With r2SCAN+rVV10, we obtain for the reaction Si-C + HCl → Si-Cl + H-C of one molecule with one Si-C bond in a-SiCN:H (39 at.% H, Si36N22C28H54) (at one 1.85 Å bond picked as typical, with the attacked Si bonded to 1 H, 1 N and 2 C, and the leaving C to 1 H and 3 Si at angles of 106°, 110° and 116° to the bond, in the product) (remark: the glass is a bond-switching model) a distance between the attacked Si and the leaving C of 2.78 angstrom, an internuclear distance r between the attacked silicon and the chlorine of the attacking molecule of 2.11 angstrom, a Cl–H distance (Cl from the molecule, H the transferred atom) of 4.05 angstrom and a distance d(C–H) between the leaving and transferred atoms of 1.08 angstrom.